First-principles data

PdNi₄, (100) thin film, about 7 Å thick ({211} on the underlying cubic axes) by r2SCAN meta-GGA -> mean density of states in a window of roughly ±0.2 eV centred on EF 0.984 states/eV per atom, spin polarization P close to the Fermi level -72.23 %, highest spin magnetic moment among all atomic sites 0.876 Bohr magnetons
Ti₂Rh (space group Cmcm), (001) surface, 8.7 Å film by DFT (PBEsol) -> mean density of states in a window of roughly ±0.2 eV centred on EF 1.149 states/eV per atom
FeCo₃ (space group P3̄m1), (101̄0) surface, 4.2 Å film by r2SCAN meta-GGA -> mean density of states in a window of roughly ±0.2 eV centred on EF 0.853 states/eV per atom, spin polarization P close to the Fermi level -67.18 %, highest spin magnetic moment among all atomic sites 3.093 Bohr magnetons
D022 WNi₃, (100) surface, 7.1 Å film by HISS+SOC -> mean density of states in a window of roughly ±0.2 eV centred on EF 0.404 states/eV per atom
TiMo₂Ga₂ (space group P4/mbm), (100) surface, 10.0 Å film by r2SCAN+SOC -> mean density of states in a window of roughly ±0.2 eV centred on EF 0.720 states/eV per atom
TaNb₂Mo₃ (space group Pmma), (100) surface, 9.1 Å film by HSE06 hybrid DFT (remark: doubtful) -> mean density of states in a window of roughly ±0.2 eV centred on EF 0.665 states/eV per atom
Y₄AsTe₃ (space group I4/mmm), (100) surface, 15.0 Å film by DFT (PBEsol) -> mean density of states in a window of roughly ±0.2 eV centred on EF 0.448 states/eV per atom
IrCu₃ (space group P6₃/mmc), (101̄0) surface, 4.5 Å film by optB88-vdW -> mean density of states in a window of roughly ±0.2 eV centred on EF 0.839 states/eV per atom
LaCu₂, (110) thin film, about 13 Å thick, with Ag for the outermost Cu by BEEF-vdW -> mean density of states in a window of roughly ±0.2 eV centred on EF 0.712 states/eV per atom
RhSn₂ (space group I4/mcm), (101) surface, 8.5 Å film by r2SCAN meta-GGA (remark: doubtful) -> mean density of states in a window of roughly ±0.2 eV centred on EF 0.533 states/eV per atom
Sr₅Ga₂ (space group C2/c), (001) surface, 4.0 Å film by DFT-LDA -> mean density of states in a window of roughly ±0.2 eV centred on EF 1.450 states/eV per atom
Pd₅BiSe₂ (space group I4/mmm), atomically thin sheet, 1 layer by rVV10 -> mean density of states in a window of roughly ±0.2 eV centred on EF 0.634 states/eV per atom
TaV₂Mn₃ (space group P4/mmm) by r2SCAN meta-GGA -> mean density of states in a window of roughly ±0.2 eV centred on EF 0.262 states/eV per atom
Sc4BBr3Cl2 (space group C2/m), (010) surface, 5.4 Å film by HSE06 hybrid DFT -> mean density of states in a window of roughly ±0.2 eV centred on EF 0.350 states/eV per atom
BaRu₂O₆ (space group Pbam), (100) surface, 9.0 Å film by DFT (PBEsol) -> mean density of states in a window of roughly ±0.2 eV centred on EF 0.538 states/eV per atom
Bi2InSbTe6 (space group Imm2), (010) surface, 6.3 Å film by BEEF-vdW -> mean density of states in a window of roughly ±0.2 eV centred on EF 0.348 states/eV per atom
Zr2AuAg (space group I4/mmm), (100) surface, 4.2 Å film by HISS (remark: doubtful) -> mean density of states in a window of roughly ±0.2 eV centred on EF 0.673 states/eV per atom
Nb₂Se (space group P4/nmm), atomically thin sheet, 2 layers by DFT-LDA -> mean density of states in a window of roughly ±0.2 eV centred on EF 0.673 states/eV per atom
InAu5Sb2 (space group P21/m), (100) surface, 9.7 Å film by HSE06 hybrid DFT -> mean density of states in a window of roughly ±0.2 eV centred on EF 0.321 states/eV per atom
Sc₆Ag₅Sn, (001) thin film, about 7 Å thick ({110} on the underlying cubic axes), with Cd for the outermost Ag by HSEsol -> mean density of states in a window of roughly ±0.2 eV centred on EF 0.763 states/eV per atom
body-centered cubic V, (112̄0) surface, 10.7 Å film by r2SCAN meta-GGA -> mean density of states in a window of roughly ±0.2 eV centred on EF 1.539 states/eV per atom
Ag₂AsS₃ (space group Imm2), (010) surface, 11.4 Å film by r2SCAN meta-GGA -> mean density of states in a window of roughly ±0.2 eV centred on EF 0.338 states/eV per atom
FeCo4Ni7 (space group P-1), (001) surface, 6.0 Å film by DFT-LDA -> mean density of states in a window of roughly ±0.2 eV centred on EF 1.165 states/eV per atom, spin polarization P close to the Fermi level -79.97 %, highest spin magnetic moment among all atomic sites 2.746 Bohr magnetons
CaAuInGa (space group C2/m), (100) surface, 10.4 Å film by HSE06 hybrid DFT (remark: doubtful) -> mean density of states in a window of roughly ±0.2 eV centred on EF 0.316 states/eV per atom